Task: estimate the LAK on r2SCAN geometries result for a Ga atom (bonded to 5 O; 3.83 Å from the defect) at an O vacancy (charge +2; the missing O was bonded to 3 Ga; nearest metals Ga at 1.7 Å, Ga at 2.0 Å, Ga at 2.8 Å, Ga at 3.3 Å and Ga at 3.3 Å) in Ga₂O₃ with an amorphous structure (remark: such values missed their lab check; a learned potential made the glass; includes a lasting rearrangement of the glass; the sign means little, as η is near 1).
Answer: C_Q (e²qQ/h) of ⁷¹Ga -16.8 MHz

Task: estimate the HSE06 on r2SCAN geometries result for a Ga atom (bonded to 4 O at 1.84 to 1.88 Å) (the lower in coupling of 2 such) in non-crystalline In-Ga oxide of metal composition In:Ga = 1:5 (pristine, quenched model 6) (remark: such values missed their lab check; a learned potential made the glass).
Answer: C_Q (e²qQ/h) of ⁷¹Ga 9.7 MHz

Q: What does LAK on r2SCAN geometries give for a Ga atom (bonded to 4 O; 2.84 Å from the defect) at interstitial H (charge -1; as H on metal; nearest metals In at 1.7 Å, Ga at 2.7 Å, In at 2.8 Å, Ga at 2.8 Å and Ga at 3.4 Å) in non-crystalline In-Ga oxide of metal composition In:Ga = 1:1 (remark: such values missed their lab check; a learned potential made the glass; usually not the lowest form at this charge)?
A: The C_Q (e²qQ/h) of ⁷¹Ga is -12.8 MHz.

Task: estimate the LAK on r2SCAN geometries result for a Ga atom (bonded to 4 O; 2.86 Å from the defect) at interstitial H (charge -1; as a hydroxyl; nearest metals Zn at 2.4 Å, In at 2.6 Å, In at 2.7 Å, Ga at 2.9 Å and Zn at 2.9 Å) in amorphous In-Ga-Zn oxide (In:Ga:Zn = 1:1:2) (remark: such values missed their lab check; a learned potential made the glass; it may ionize in a larger cell; metals trap two of the electrons, and in HSE06 such forms are almost never as stable as charge +1; includes a lasting rearrangement of the glass).
Answer: C_Q (e²qQ/h) of ⁷¹Ga -9.9 MHz

Q: What does HSE06 on r2SCAN geometries give for a Ga atom (bonded to 4 O at 1.82 to 1.87 Å) in non-crystalline Ga-Zn oxide of metal composition Ga:Zn = 2:1 (pristine, quenched model 3) (remark: such values missed their lab check; a learned potential made the glass)?
A: The C_Q (e²qQ/h) of ⁷¹Ga is -11.8 MHz.

Task: estimate the HSE06 on r2SCAN geometries result for a Ga atom (bonded to 5 O; 3.64 Å from the defect) at an O vacancy (charge 0; the missing O was bonded to 1 Ga and 2 Zn; nearest metals Ga at 1.5 Å, Zn at 1.5 Å, Zn at 2.1 Å, Ga at 3.2 Å and Zn at 3.4 Å) in amorphous Ga-Zn oxide (Ga:Zn = 1:2) (remark: such values missed their lab check; a learned potential made the glass; the sign means little, as η is near 1).
Answer: C_Q (e²qQ/h) of ⁷¹Ga -9.5 MHz

Q: What does HSE06 on r2SCAN geometries give for a Ga atom (bonded to 5 O at 1.83 to 2.28 Å) in a-InGaZnO (In:Ga:Zn = 1:2:1) (pristine, quenched model 7) (remark: such values missed their lab check; a learned potential made the glass)?
A: The C_Q (e²qQ/h) of ⁷¹Ga is 16.8 MHz.

Q: What does HSE06 on r2SCAN geometries give for a Ga atom (bonded to 4 O; 2.50 Å from the defect) at interstitial H (charge +1; as a hydroxyl; nearest metals Ga at 2.3 Å, Ga at 2.3 Å, Ga at 2.5 Å, Ga at 3.3 Å and Ga at 3.3 Å) in non-crystalline Ga-Zn oxide of metal composition Ga:Zn = 5:1 (remark: such values missed their lab check; a learned potential made the glass)?
A: The C_Q (e²qQ/h) of ⁷¹Ga is 17.7 MHz.

Q: What does r²SCAN give for a Ga atom (bonded to 4 O; 3.51 Å from the defect) at an O vacancy (charge +2; the missing O was bonded to 2 In and 2 Ga; nearest metals Ga at 2.2 Å, In at 2.4 Å, In at 2.5 Å, Ga at 3.0 Å and Ga at 3.3 Å) in a-InGaZnO (In:Ga:Zn = 2:3:1) (remark: such values missed their lab check; a learned potential made the glass)?
A: The C_Q (e²qQ/h) of ⁷¹Ga is 22.6 MHz and the quadrupole asymmetry parameter η is 0.48.

Task: estimate the LAK on r2SCAN geometries result for a Ga atom (with a share of the trapped electrons; neighbours O at 1.87, 1.93 and 2.02 Å; nearest metal Zn at 2.50 Å; 1.72 Å from the defect) at an O vacancy holding one H (charge -1; as H on metal; the missing O was bonded to 2 Ga and 1 Zn; nearest metals Zn at 1.7 Å, Ga at 1.7 Å, Ga at 2.1 Å, Zn at 3.4 Å and Ga at 3.5 Å) in amorphous Ga-Zn oxide (Ga:Zn = 1:1) (remark: such values missed their lab check; a learned potential made the glass; metals trap two of the electrons).
Answer: C_Q (e²qQ/h) of ⁷¹Ga -36.3 MHz and quadrupole asymmetry parameter η 0.54

Task: estimate the HSE06 on r2SCAN geometries result for a Ga atom (bonded to 4 O at 1.78 to 1.93 Å) in a-InGaZnO (In:Ga:Zn = 1:4:1) (pristine, quenched model 5) (remark: such values missed their lab check; a learned potential made the glass).
Answer: C_Q (e²qQ/h) of ⁷¹Ga -25.1 MHz

Q: What does HSE06 on r2SCAN geometries give for a Ga atom (bonded to 5 O at 1.89 to 2.08 Å) in a-InGaZnO (In:Ga:Zn = 1:3:2) (pristine, quenched model 8) (remark: such values missed their lab check; a learned potential made the glass)?
A: The C_Q (e²qQ/h) of ⁷¹Ga is 11.3 MHz.

Q: What does HSE06 on r2SCAN geometries give for a Ga atom (bonded to 4 O; 3.99 Å from the defect) at an O vacancy (charge 0; the missing O was bonded to 1 In, 1 Ga and 2 Zn; nearest metals Zn at 1.6 Å, Zn at 1.6 Å, In at 2.0 Å, Ga at 2.3 Å and Zn at 3.3 Å) in a-InGaZnO (In:Ga:Zn = 2:1:3) (remark: such values missed their lab check; a learned potential made the glass)?
A: The C_Q (e²qQ/h) of ⁷¹Ga is 13.5 MHz.

Q: What does HSE06 on r2SCAN geometries give for a Ga atom (bonded to 4 O; 3.10 Å from the defect) at an O vacancy (charge +2; the missing O was bonded to 2 In, 1 Ga and 1 Zn; nearest metals In at 2.5 Å, Zn at 2.5 Å, In at 2.6 Å, Ga at 3.1 Å and Ga at 3.1 Å) in a-InGaZnO (In:Ga:Zn = 3:2:1) (remark: such values missed their lab check; a learned potential made the glass)?
A: The C_Q (e²qQ/h) of ⁷¹Ga is 14.6 MHz.

Task: estimate the r²SCAN result for a Ga atom (bonded to 5 O; 3.38 Å from the defect) at an O vacancy holding two H (charge +2; as one H on metal and a hydroxyl; the missing O was bonded to 2 In and 1 Zn; nearest metals In at 1.8 Å, Zn at 2.5 Å, Zn at 2.7 Å, In at 2.8 Å and Zn at 3.2 Å) in a-InGaZnO (In:Ga:Zn = 2:1:2) (remark: such values missed their lab check; a learned potential made the glass; the structure isn't a minimum in HSE06; includes a lasting rearrangement of the glass).
Answer: C_Q (e²qQ/h) of ⁷¹Ga 18.1 MHz and quadrupole asymmetry parameter η 0.60

Q: What does r²SCAN give for a Ga atom (bonded to 4 O; 2.21 Å from the defect) at interstitial H (charge +1; as a hydroxyl; nearest metals Ga at 2.2 Å, Ga at 2.4 Å, Ga at 2.7 Å, Ga at 2.7 Å and Ga at 2.8 Å) in non-crystalline In-Ga oxide of metal composition In:Ga = 1:2 (remark: such values missed their lab check; a learned potential made the glass; includes a lasting rearrangement of the glass)?
A: The C_Q (e²qQ/h) of ⁷¹Ga is -15.5 MHz and the quadrupole asymmetry parameter η is 0.29.

Q: What does HSE06 on r2SCAN geometries give for a Ga atom (bonded to 4 O at 1.80 to 1.89 Å) in amorphous InGaZnO₄ quenched at 3 K/ps (pristine, quenched model 6) (remark: such values missed their lab check; a learned potential made the glass)?
A: The C_Q (e²qQ/h) of ⁷¹Ga is 22.2 MHz.

Task: estimate the HSE06 on r2SCAN geometries result for a Ga atom (bonded to 4 O; to 5 O without the defect; 2.30 Å from the defect) at an O vacancy (charge +2; the missing O was bonded to 1 In, 2 Ga and 1 Zn; nearest metals In at 1.9 Å, Ga at 2.2 Å, Zn at 2.2 Å, Ga at 2.3 Å and Zn at 2.9 Å) in amorphous In-Ga-Zn oxide (In:Ga:Zn = 2:1:1) (remark: such values missed their lab check; a learned potential made the glass).
Answer: C_Q (e²qQ/h) of ⁷¹Ga -12.4 MHz

Task: estimate the r²SCAN result for a Ga atom (bonded to 5 O at 1.82 to 2.29 Å) in a-InGaZnO (In:Ga:Zn = 3:1:1) (pristine, quenched model 8) (remark: such values missed their lab check; a learned potential made the glass; the sign means little, as η is near 1).
Answer: C_Q (e²qQ/h) of ⁷¹Ga -18.2 MHz and quadrupole asymmetry parameter η 0.95